DFT results

When Zr-doped wurtzite Al0.75Sc0.25N with Zr on 6.25% of cation sites and charge-compensating vacancies on 2.08% of cation sites ((0001) film, εxx = εyy = +3%, single SQS cell (Al32Sc12Zr3N48)) is calculated with DFT (LDA) (remark: not checked against measurements), the longitudinal sound velocity v33^D is 7.58 km s⁻¹.
We ran r2SCAN + Boltzmann transport with a constant relaxation time on LiAg2Ge (space group Fm-3m) (r2SCAN structure) (remark: this method missed its lab check on Hall coefficients for a constant mean free path) and found that its ordinary Hall effect (OHE) coefficient at 295 K (weak field, negative for electrons) is 1.92 ×10⁻¹⁰ m³/C.
When SF4 adsorbed on the fluorinated m-HfO2(-111) surface with a surface F density of 18.3 nm⁻² (0.76 intact molecules per nm²) is calculated with r2SCAN+rVV10 (remark: partly dissociated, with a bond stretched by over 18%; the surface is metastable, as it has a lower form; at best metastable, as a reacted form is lower in r2SCAN+rVV10; a bond of the surface opens), the Bader net charge on the adsorbed molecule or its fragments is 0.08 e and the vacuum level shift upon adsorption is -0.94 eV.
When an O atom (neighbours Ga at 1.86 Å (which has 4 O), Zn at 1.97 Å (4 O), Zn at 2.09 Å (5 O); H at 2.10 Å; 2.09 Å from the defect) at an O vacancy holding two H (charge +1; as two H on metals; the missing O was bonded to 2 Ga and 2 Zn; nearest metals Ga at 2.2 Å, Zn at 2.4 Å, Ga at 2.4 Å, Zn at 2.6 Å and Ga at 3.6 Å) in amorphous Ga-Zn oxide (Ga:Zn = 2:1) is calculated with LAK on r2SCAN geometries (remark: a learned potential made the glass; this form is never the stable one in HSE06), the ¹⁷O isotropic hfcc is -55.0 MHz, the ¹⁷O hyperfine tensor eigenvalue closest to zero is -24.0 MHz, the principal value of A(¹⁷O) with the second-largest magnitude is -26.0 MHz and the principal value of A(¹⁷O) with the largest magnitude is -114 MHz.
We ran RPBE on B interstitial migration in Co (space group P63/mmc, no. 194) (ferromagnetic, at the highest saddle for diffusion within the (001) plane, B next to 6 Co) (remark: rough, from a coarse k-mesh) and found that its relaxation volume is 9.5 Å3.
When Si_Sc-V_Sc pair in ScSi (space group Cmcm, no. 63) is calculated with DFT (r2SCAN) (remark: this method missed its lab check on diffusion in compounds; its lowest form is 2 × Sc vacancy plus Si interstitial), the E_f,eff (300 °C, stoichiometric composition) is 4.82 eV.
When NCl2⁺ formation from gas-phase NHCl2 (e⁻ + NHCl2 → NCl2⁺ + H + 2e⁻) is calculated with PBE0-D3(BJ)//ωB97X-D3(BJ) (remark: not checked against measurements), the thermochemical threshold Eth(0 K) is 13.28 eV.
When the gas-phase reaction Al(CH3)3 + SiH3NHSiH3 → Al(N(SiH3)2)(CH3)2 + CH4 (second reactant: a molecular model of an imide bridge; surface modeled: silicon nitride) is calculated with transition-state theory with Eckart tunneling on PBE0-D3(BJ)//ωB97X-D3(BJ) (remark: not checked against measurements), the log₁₀[k∞(100 °C)/(cm³ molec⁻¹ s⁻¹)] is -16.0, the log₁₀[k∞(200 °C)/(cm³ molec⁻¹ s⁻¹)] is -15.8, the log₁₀[k∞(300 °C)/(cm³ molec⁻¹ s⁻¹)] is -15.6 and the log₁₀[k∞(400 °C)/(cm³ molec⁻¹ s⁻¹)] is -15.5.
When Sn solute atom at an N lattice site, coherent TB on (111), in BN (space group F-43m, no. 216) (twinned by rotation, not reflection, net charge -1) is calculated with HSE06 on r2SCAN geometries (remark: not checked against measurements), the dopant segregation energy at the site closest to the fault plane, taken from the side of the polar fault with the lower dopant energy, negative values meaning segregation is favored is -0.287 eV.
We ran scalar-relativistic Hartree-Fock on the Ge–Hf pair (neutral atoms, isolated) (zero of energy at infinitely separated atoms, lowest electronic state obtained) (remark: not checked against measurements) and found that its interaction energy at a separation of 0.35 Å is 8030.5 eV, its interaction energy at a separation of 0.4 Å is 5419.5 eV, its interaction energy at a separation of 0.45 Å is 3794.5 eV, its interaction energy at a separation of 0.5 Å is 2728.0 eV, its interaction energy at a separation of 0.6 Å is 1459.1 eV and its interaction energy at a separation of 0.7 Å is 798.3 eV.
When the reaction [Fe(H2O)6]³⁺ + C2H3O3⁻ ⇌ [Fe(C2H3O3)(H2O)4]²⁺ + 2 H2O in aqueous solution (ligand, in any protonation state: glycolate) is calculated with r2SCAN-D4/SMD//B3LYP-D4 with no outer waters (remark: the same calculation in ωB97M-V/SMD missed its lab check; the method's mean absolute error on like measurements is 8.8 log units), the log10 of the stability constant at 25 °C is 16.3.
When polar orthorhombic (Pca21) Hf0.5Zr0.5O2 ((111) epitaxial film, biaxial strain of -3%, alloy modelled by one Hf16Zr16O64 SQS, spatially uniform switching where the spacer layers turn polar and the polar layers turn into spacers) is calculated with DFT (PBEsol) (remark: the same calculation in r2SCAN+rVV10 missed its lab check; real films switch at far lower fields), the Ec,int from the path's maximum slope, forward direction is 12.2 MV/cm and the intrinsic coercive field from max. dE/dP along the path, backward switching is 12.2 MV/cm.
We ran RPBE//rev-vdW-DF2 on the Al(N(CH3)2)Br2 adspecies on (110)-oriented, aluminum-terminated gamma TiAl (remark: the same calculation in rev-vdW-DF2 missed its lab check) and found that its Ead (negative = bound) is -1.35 eV and its ΔEf (vs. Al(s), HBr(g), CH4(g), NH3(g), H2(g)) is -1.33 eV.
We ran r2SCAN+rVV10//rev-vdW-DF2 on AlF adlayer on the Rh(111) surface (surface cell area 1.01 nm²) (remark: not checked against measurements; the slab's lower magnetic state isn't used) and found that its mean adsorption energy per adsorbate at 1.0 per nm² (negative values mean binding) is -3.70 eV, its mean adsorption energy per adsorbate at 7.9 per nm² (negative values mean binding) is -4.21 eV, its mean adsorption energy per adsorbate at 8.9 per nm² (negative values mean binding) is -4.14 eV, its mean adsorption energy per adsorbate at 11.9 per nm² (negative values mean binding) is -4.08 eV, its mean adsorption energy per adsorbate at 13.9 per nm² (negative values mean binding) is -3.86 eV and its mean adsorption energy per adsorbate at 14.9 per nm² (negative values mean binding) is -3.69 eV.
When a Zn atom (bonded to 4 O; 3.57 Å from the defect) at interstitial H (charge -1; as H on metal; nearest metals In at 1.8 Å, In at 2.0 Å, Ga at 3.0 Å, Ga at 3.0 Å and In at 3.1 Å) in amorphous InGaZnO4 is calculated with LAK on r2SCAN geometries (remark: such values missed their lab check; a learned potential made the glass; usually not the lowest form at this charge; includes a lasting rearrangement of the glass), the ⁶⁷Zn quadrupole coupling constant (C_Q) is 16.2 MHz.
We ran DFT (PBEsol) on wurtzite Al0.75Sc0.25N doped with 8.33% Ga on the cation sites ((0001) film, εxx = εyy = +1%, single SQS cell (Al32Sc12Ga4N48)) (remark: not checked against measurements) and found that its longitudinal sound velocity v33^D is 8.57 km s⁻¹.